First-principles data

compound  system  method  remark  result
isolated system of one neutral sulfur atom and one neutral arsenic atom  lowest electronic state found, relative to the separated-atom limit  scalar-relativistic Hartree-Fock  not checked against measurements  pair potential V(r) at r = 1.1 Å 60.55 eV; pair potential V(r) at r = 1.2 Å 39.09 eV; pair potential V(r) at r = 1.3 Å 24.23 eV; pair potential V(r) at r = 1.4 Å 14.20 eV; pair potential V(r) at r = 1.5 Å 7.626 eV; pair potential V(r) at r = 1.6 Å 3.462 eV
an isolated pair of neutral Ca and Os atoms  lowest electronic state found, relative to the separate atoms  scalar-relativistic PBE0  not checked against measurements  pair potential V(r) at r = 0.7 Å 643.3 eV; pair potential V(r) at r = 0.8 Å 376.5 eV; pair potential V(r) at r = 0.9 Å 223.8 eV